Task: estimate the HSE06 result for trigonal Sr2NiF6 (space group P-3m1, trigonal).
Answer: elastic constant C44 36.29 GPa, largest local spin magnetic moment μ_spin 1.788 μ_B, Poisson's ratio (Hill) 0.310, isotropic aggregate V_P 5.155 km/s, transverse elastic wave velocity in the polycrystal 2.704 km/s and Debye temperature from elastic constants 384.6 K